DFT results

Crystal & System & Functional & Remark & net atomic charge of selenium in the Hirshfeld scheme [e] & net Hirshfeld charge on the Me ligand [e] & Hirshfeld partial charge on the NHC(CH3)3 group [e] & Hirshfeld ρ$_{s}$(Se) & Hirshfeld spin population on the methyl ligand & Hirshfeld N$_{α}$ − N$_{β}$ on the tert-butylamido ligand \\
\hline
gaseous SeMe(NHtBu)⁺ & doublet, cation of: (tert-butylamido)(methyl)selenium & ωB97X-D3(BJ) & the ion is at best metastable & 0.43 & 0.17 & 0.40 & 0.50 & 0.04 & 0.46 \\